DFT results

Pd$_{2}$InS$_{3}$ (P-3m1, #164) was studied in rMS-RPBEl, where its density of states within about 0.4 eV of the Fermi level equals 0.417 states/eV per atom.

Within r²SCAN+SOC, Au$_{5}$Ag$_{6}$Ga (Immm, #71) is found to have a density of states within about 0.4 eV of the Fermi level of 0.266 states/eV per atom.

TiMoPt$_{2}$Al$_{4}$ (Pmm2, #25) was studied in DFT-PBEsol, where its density of states within about 0.4 eV of the Fermi level equals 0.715 states/eV per atom.

A neutral missing Zn atom ($\mathrm{V_{Zn}}$) in YPt$_{2}$Zn (P4/mmm, #123) (supercell of 32 atoms) was studied in DFT-HSE06, where its density of states within about 0.4 eV of the Fermi level equals 0.186 states/eV per atom.